Simulation summary

Crystal; Space group; Functional; Result
Rb2InNp3O12; C2/m, No. 12; r²SCAN; net spin moment μS from a spin-orbit calculation 0.05 μB per formula unit
barium hydroxystannate; P21/c, No. 14; r²SCAN; "conduction-band density-of-states effective mass 0.47 mₑ; CB effective density of states at room temperature 8e+18 cm⁻³; ΔE to next CB 1.48 eV; hole effective mass mp* 10 mₑ; valence band DOS mass 18 mₑ; effective valence band density of states (300 K) 1.8e+21 cm⁻³"
Y2PtGa; P21/m; r²SCAN; "interband contribution to ε2 at 3 eV 6.2; interband contribution to ε2 at 5 eV 8.6"
FeIr4Al5; P4/mmm, No. 123; r²SCAN; "optical reflectivity R at 450 nm 40 %; optical reflectivity R at 550 nm 45 %; optical reflectivity R at 633 nm 46 %; optical reflectivity R at 650 nm 47 %"